tetragonal Ti2RhZn (P4/mmm) by DFT-r2SCAN → lightness (L*) 78, colour parameter a* 4, CIELAB yellow-blue coordinate b* 11, metric chroma C*ab 12
orthorhombic MgGa3Al (Cmce) by DFT-r2SCAN → lightness (L*) 93, colour parameter a* 0.00, CIELAB yellow-blue coordinate b* -1, metric chroma C*ab 1
SrPt2GaGe (P4/nmm) by DFT-r2SCAN → lightness (L*) 85, colour parameter a* -2, CIELAB yellow-blue coordinate b* 15, metric chroma C*ab 15
hexagonal LaCo4Cu (P-6m2) by DFT-r2SCAN → lightness (L*) 81, colour parameter a* -1, CIELAB yellow-blue coordinate b* 5, metric chroma C*ab 5